According to r2SCAN, InAs (F-43m) with Ca on 3.12% of the In sites (5.6×10²⁰ cm⁻³) (periodic array of neutral dopants, at the undoped r2SCAN+rVV10 lattice, no spin-orbit coupling) (remark: not checked against measurements) has a Fermi level below the valence band edge of 0.156 eV and a Fermi level below the conduction band edge of 0.390 eV.
At the r2SCAN level, a Zn atom (bonded to 4 O; 3.47 Å from the defect) (the higher in shift of 2 such) at an O vacancy holding one H (charge -1; as H on metal; the missing O was bonded to 2 Ga and 1 Zn; nearest metals Ga at 1.2 Å, Ga at 1.8 Å, Zn at 2.1 Å, Ga at 3.4 Å and Ga at 3.7 Å) in amorphous GaZnO_x (Ga/Zn = 1/1) (remark: not checked against measurements; a learned potential made the glass; metals trap two of the electrons; without the cell's charged background, about 0.2 eV higher per unit of positive charge; with the core hole its sign may differ) shows an initial-state Zn 1s binding-energy shift (relative to its element's mean in the defect-free film) of 0.30 eV and an initial-state Zn 1s binding-energy shift (relative to the same atom without the defect) of -0.11 eV.
According to r2SCAN, Cl-doped amorphous In-Ga-O (one Cl_O, In:Ga = 1:5) (in place of an O atom that had three Ga nearest neighbors at 1.84, 1.84 and 1.92 Å) (remark: a learned potential made the glass; not checked against measurements; one site in one model; one of its charges may have a lower form; includes a lasting rearrangement of the glass) has a transition level below conduction band (+1/-1) of -0.16 eV.
According to PBEsol + non-self-consistent spin-orbit coupling on rescaled r²SCAN geometries, a freestanding [10-10]-oriented nanowire, 1.05 nm in diameter, of Re (space group P63/mmc) (28-atom repeat unit) (remark: functionals differ widely on its moments) has a density of states at the Fermi level of 1.02 states/(eV atom).